At the PBEsol level, vacancy-mediated Ta diffusion on the Nb sublattice in Nb (path: the lowest for long-range travel) (remark: this method makes the host too soft in shear; an unconfirmed saddle; this method missed its lab check) shows a biaxial strain sensitivity of the activation energy for migration, (110) plane, tension positive, signed minimum over orientations of -75 meV/%, a dE_m/dε for in-plane biaxial strain, (110) plane (ε > 0 in tension, max. over orientations) of 78 meV/% and a strain derivative of the migration barrier for uniaxial stress along [100] (tensile strain positive) of 1 meV/%.